When gallium interfacial diffusion at the coincidence-lattice interface of Cu(111) against N-terminated WC-type TaN(0001) (near-coincidence 4:3 cell, rotated through 30°, TaN layer under -0.6% and -0.6% in-plane strain) is calculated with r²SCAN (remark: this method missed its lab check; an idealized interface), the ΔE_sub of Ga relative to the most stable Ga state there is 0.00 eV and the energy difference between the substitutional Ga–vacancy pair on Cu sites and the most stable state of Ga there is 0.26 eV.
When Ga interface diffusion at the Ru(0001) ∥ TiN(111) CSL interface (Ti termination) (near-coincidence 16:13 cell, rotated through 13.9°, TiN layer under 0.3% and 0.3% in-plane strain) is calculated with r²SCAN (remark: this method missed its lab check; an idealized interface), the ΔE_sub of Ga relative to the most stable Ga state there is 0.00 eV and the energy difference between the substitutional Ga–vacancy pair on Ru sites and the most stable state of Ga there is 1.47 eV.